Simulation summary

[rVV10] C5H5Cl3Ti in No. 11, under an applied pressure of 1.5 GPa: harmonic mean of the directional hole effective masses = 3.762 m₀
[DFT (r2SCAN)] Sc6TeO12 in R-3, at 12 GPa: optical transition energy (median) = 9.030 eV
[rVV10] C8H2Cl4O4 in No. 12, under an applied pressure of 6 GPa: calculated minimum direct band gap = 3.094 eV
[DFT (r2SCAN)] Pb7Bi2 in No. 162, -2.4% biaxial strain parallel to (0001) (remark: doubtful: the k-mesh, or the interpolation on it, may be too coarse): D(E) averaged from about 0.2 eV below to about 0.2 eV above E_F = 0.630 states/eV per atom, elastic strain energy = 8.665 meV atom⁻¹, average of the two in-plane principal stresses (tension taken as positive) = -1.726 GPa
[DFT (r2SCAN)] copper(I) dicyanamide in No. 62, +1% biaxial strain parallel to (001) (remark: doubtful): electron band mass = 0.60 m₀
[DFT (r2SCAN)] Au3Ni5 in No. 119, spin polarization neglected: D(E) averaged from about 0.4 eV below to about 0.4 eV above E_F = 1.859 states/eV per atom, energy with respect to the ferromagnetically initialized state = 71.76 meV per Ni atom
[DFT (LDA)] ScAlCl6, nanosheet, under an in-plane biaxial strain of +1.5%: ionisation energy = 8.27 eV
[DFT (r2SCAN)] NbMoTi4Si2C8 in No. 6: ⟨d_NN⟩ (Mo site, 4-fold coordination) = 1.998 Å